{"compound": "Cd5HgZn2Se8", "space_group": "P3m1", "system": "Sb substituting for Cd (site 5 of 5), 20% Sb", "method": "PBE", "average distance from the impurity site to the 4 nearest atoms [Å]": 2.944, "atomic volume change ΔΩ/Ω_0 [%]": 0.772}
{"compound": "Zn₂NCl (100) surface", "space_group": "Pna2₁", "system": "film 9.1 angstroms in thickness", "method": "PBE+D3", "electron affinity χ [eV]": 3.81}
{"compound": "In₃GaTeSe₃", "space_group": "P3m1", "system": "antimony substituting for selenium (site 1 of 3), site fraction 1/12", "method": "PBE+D3(BJ)", "remark": "doubtful", "substitutional energy [eV]": 1.32}
{"compound": "Na6SiTe", "space_group": "P-6m2", "system": "(11-20) surface, 8.0 Å film", "method": "PBE", "surface formation energy [J/m2]": 0.28}
{"compound": "Al2AsSb", "space_group": "P3m1", "system": "(11-20) surface, 8.4 Å film", "method": "PBE0@PBE", "electron affinity χ [eV]": 3.30}
{"compound": "Ba₂SnPbO₆", "space_group": "Fm3̄m", "method": "MACE-MPA-0 (machine-learned potential)", "volume [Å³ per atom]": 15.5}
{"compound": "CdSe", "system": "film with its surfaces parallel to the (101̄0) planes, ≈8 Å thick, Se → S substitution at the outermost Se sites", "method": "PBE", "mean nearest-neighbor separation [Å]": 2.519, "thickness excluding van der Waals radii [Å]": 5.086, "nearest-neighbour distance from a substitution site to the rest of the slab [Å]": 2.446}
{"compound": "HfTi2NbN4", "space_group": "C2/m", "method": "PET-OMat-S (machine-learned potential)", "remark": "without LO-TO splitting", "highest Γ-point phonon frequency [cm-1]": 562}
{"compound": "3C-SiC", "space_group": "F4̄3m", "system": "aluminum substituting for silicon, site fraction 1/16", "method": "PW91", "remark": "doubtful: it includes the strain energy of another functional's geometry", "substitutional energy [eV]": 1.56}
{"compound": "Si2CGe", "space_group": "R3m", "method": "PBEsol", "a-axis lattice constant [Å]": 3.347, "length of lattice vector c [Å]": 18.24, "density [g/cc]": 3.964, "mean nearest-neighbor separation [Å]": 2.031, "separation of the closest pair of atoms [Å]": 1.909}
{"compound": "ZrTiSi₄", "space_group": "Amm2", "system": "neutral missing zirconium atom, supercell of 30 atoms", "method": "r2SCAN+SOC", "D(E) averaged from about 0.4 eV below to about 0.4 eV above E_F [states/eV per atom]": 0.256}
{"compound": "HfZrCN (112̄0) surface", "space_group": "R3m", "system": "film 8.1 angstroms in thickness", "method": "PBE", "D(E) averaged from about 0.2 eV below to about 0.2 eV above E_F [states/eV per atom]": 0.252}
{"compound": "ZrGe₂SiO₈", "space_group": "Pm", "method": "HSE06@PBE", "calculated band gap [eV]": 3.50}
{"compound": "WTiC₂", "space_group": "P6̄m2", "system": "neutral missing titanium atom, supercell of 32 atoms", "method": "r2SCAN", "average nearest-neighbor outward relaxation at the defect site [Å]": -0.019, "maximum host-atom displacement Δr_max [Å]": 0.061}
{"compound": "1T-HfSe₂", "space_group": "P3̄m1", "system": "two-dimensional structure, layer count 3", "method": "r2SCAN", "E_vac − E_VBM [eV]": 5.77}
{"compound": "Pd₃AgCu₂Sn₂", "space_group": "Pm", "method": "TPSS", "D(E) averaged from about 0.4 eV below to about 0.4 eV above E_F [states/eV per atom]": 0.375}
{"compound": "InAl₄P₅", "space_group": "Cm", "system": "neutral aluminum self-interstitial, supercell of 30 atoms", "method": "LDA", "remark": "doubtful", "total spin magnetic moment of the cell [μ_B]": 0.000, "largest local spin magnetic moment μ_spin [μ_B]": 0.000}
{"compound": "Ge₂SSe", "system": "neutral selenium antisite on the germanium site (next to 2 S and 1 Se) in a sheet, supercell of 32 atoms", "method": "PBEsol", "remark": "doubtful", "E_vac − E_VBM [eV]": 4.33}
{"compound": "Si₃Ge₂Sn (112̄0) surface", "space_group": "P3m1", "system": "4.0 Å slab, dangling bonds saturated with H", "method": "LDA", "calculated band gap [eV]": 2.03}
{"compound": "Ru₄CoNiAl₆", "space_group": "Cmmm", "method": "SevenNet-0 (machine-learned potential)", "Hill-averaged shear modulus G_H [GPa]": 53.86, "aggregate Young's modulus Y (VRH) [GPa]": 146.1, "Poisson's ratio ν_H in the Hill approximation": 0.356, "longitudinal sound velocity v_l (polycrystalline) [km s⁻¹]": 5.781, "isotropic aggregate V_S [km s⁻¹]": 2.732, "Debye temperature from elastic constants [K]": 388.1}
{"compound": "MgHf₂O₅ (001) surface", "space_group": "Cmcm", "system": "film 5.2 angstroms in thickness", "method": "HSE06@PBE", "calculated band gap [eV]": 4.84}
{"compound": "CaCdZnSb₂ (112̄0) surface", "space_group": "P3m1", "system": "film 4.5 angstroms in thickness", "method": "PBEsol", "surface formation energy [J/m2]": 0.49}
{"compound": "Co4IrPtNi2Si8", "space_group": "Cm", "method": "PBEsol", "D(E) averaged from about 0.4 eV below to about 0.4 eV above E_F [states/eV per atom]": 0.315, "alloy formation enthalpy from the Pm parent compounds Co₂PtNiSi₄ and Co₂IrNiSi₄ [meV atom⁻¹]": -0.374}
{"compound": "SrCu₂N₂", "space_group": "P2/m", "method": "MACE-MPA-0 (machine-learned potential)", "incompressibility [GPa]": 77}
{"compound": "Hf₃TiN₄", "space_group": "Pm3̄m", "method": "PBEsol", "ΔE_f [eV/atom]": -1.86}
{"compound": "PtNi₂", "space_group": "P2/m", "method": "MEAM (force field)", "volume [Å³ per atom]": 12.4}
{"compound": "TaNbC2", "space_group": "P4/mmm", "system": "neutral Ta vacancy, 32-atom cell", "method": "PBEsol", "D(E) averaged from about 0.4 eV below to about 0.4 eV above E_F [states/eV per atom]": 0.322}
{"compound": "InGa₃N₄", "space_group": "Pc", "method": "PBE", "a-axis lattice constant [Å]": 6.323, "lattice parameter b [Å]": 5.734, "length of lattice vector c [Å]": 6.298, "lattice parameter β (conventional cell) [deg]": 116.7}
{"compound": "Hf₂CSn MAX phase", "system": "neutral missing hafnium atom, supercell of 32 atoms", "method": "r2SCAN", "D(E) averaged from about 0.4 eV below to about 0.4 eV above E_F [states/eV per atom]": 0.288}
{"compound": "Hf3SeS5", "space_group": "P31m", "method": "PET-OMAD-S+D3(BJ) (machine-learned potential)", "ΔE_f [eV/atom]": -1.65}
{"compound": "stishovite (SiO2)", "space_group": "P42/mnm", "system": "(100) surface, 10.5 Å film", "method": "HSE06@PBE", "electron affinity χ [eV]": 3.32, "experiment": "SiO2 (phase not stated): electron affinity 0.9 eV"}
{"compound": "hcp Cu", "space_group": "P63/mmc", "system": "(10-10) surface, 8.7 Å film", "method": "PBE", "vacuum work function [eV]": 4.61, "experiment": "Cu (Fm-3m): work function 4.4 eV (solid, thermionic emission)"}